First-principles data

| formula | space group | functional | result |
|---|---|---|---|
| Mg2Cu3Sb | P-3m1 | r²SCAN | density 6.163 g/cm³; mean distance to the nearest neighbour 2.691 Å; lattice constant a 4.390 Å; lattice constant c 5.828 Å; mean distance from the Cu site to its first shell of neighbours 2.930 Å |
| Ti2Rh2SbAs | P-4m2 | r²SCAN | density 7.718 g/cm³; mean distance to the nearest neighbour 2.581 Å; lattice constant a 4.229 Å; lattice constant c 5.995 Å; mean distance from the Sb site to its 4 nearest neighbours 2.625 Å |
| CaWO3 | R-3c | r²SCAN | density 7.602 g/cm³; mean distance to the nearest neighbour 2.071 Å; lattice constant a 5.578 Å; mean distance from the W site to its 6 nearest neighbours 1.993 Å |
| TaPt2S3Te3 | Cm | r2SCAN+D3(BJ) | density 8.444 g/cm³; mean distance to the nearest neighbour 2.477 Å; lattice constant a 13.20 Å; lattice constant b 3.681 Å; lattice constant c 8.855 Å; β of the conventional cell 106.3 ° |
| In2Al3N3P2 | R3m | r²SCAN | density 4.308 g/cm³; mean distance to the nearest neighbour 2.069 Å; lattice constant a 3.518 Å; lattice constant c 44.72 Å; mean distance from the In site to its first shell of neighbours 2.160 Å |
| YCl | R-3m | r²SCAN | density 3.533 g/cm³; mean distance to the nearest neighbour 2.772 Å; lattice constant a 3.763 Å; lattice constant c 28.60 Å; mean distance from the Cl site to its 3 nearest neighbours 2.772 Å |
| ordered CGe0.4Si0.6 | R3m | r²SCAN | density 4.295 g/cm³; mean distance to the nearest neighbour 1.811 Å; lattice constant a 2.727 Å; lattice constant c 52.15 Å; mean distance from the C site to its 4 nearest neighbours 1.745 Å |
| CuZn2Ga | P4/mmm | r²SCAN | density 7.715 g/cm³; mean distance to the nearest neighbour 2.501 Å; lattice constant a 3.343 Å; lattice constant c 5.084 Å; mean distance from the Cu site to its 10 nearest neighbours 2.640 Å |
| Ba2Y2AsP | Imma | r²SCAN | density 4.201 g/cm³; mean distance to the nearest neighbour 3.089 Å; lattice constant a 6.390 Å; lattice constant b 6.392 Å; lattice constant c 21.61 Å; mean distance from the Y site to its 8 nearest neighbours 3.057 Å |
| AgCu2AsSe4 | I-42m | r²SCAN | density 5.707 g/cm³; mean distance to the nearest neighbour 2.430 Å; lattice constant a 5.804 Å; lattice constant c 10.81 Å; mean distance from the Se site to its 4 nearest neighbours 2.462 Å |
| ordered Hg0.25Cd0.75Te | I-42m | r²SCAN | density 6.162 g/cm³; mean distance to the nearest neighbour 2.840 Å; lattice constant a 6.561 Å; lattice constant c 13.12 Å; mean distance from the Hg site to its 4 nearest neighbours 2.849 Å |
| ordered IrAl0.5Ga0.5 | Fm-3m | r²SCAN | density 14.67 g/cm³; mean distance to the nearest neighbour 2.606 Å; lattice constant a 6.017 Å; mean distance from the Al site to its 8 nearest neighbours 2.606 Å |
| TiW2Al2 | P4/mbm | r²SCAN | density 10.13 g/cm³; mean distance to the nearest neighbour 2.521 Å; lattice constant a 6.724 Å; lattice constant c 3.404 Å; mean distance from the W site to its 6 nearest neighbours 2.622 Å |
| RbNbO3 | R3m | r²SCAN | density 5.481 g/cm³; mean distance to the nearest neighbour 2.067 Å; lattice constant a 5.778 Å; lattice constant c 7.116 Å; mean distance from the Rb site to its 12 nearest neighbours 2.897 Å |
| Ti3Co2Ag3 | P-62m | r²SCAN | density 8.111 g/cm³; mean distance to the nearest neighbour 2.600 Å; lattice constant a 6.934 Å; lattice constant c 2.877 Å; mean distance from the Ag site to its 12 nearest neighbours 2.841 Å |
| LaCuAgGe2 | I-4m2 | r²SCAN | density 7.729 g/cm³; mean distance to the nearest neighbour 2.679 Å; lattice constant a 4.300 Å; lattice constant c 10.59 Å; mean distance from the Ag site to its 4 nearest neighbours 2.567 Å |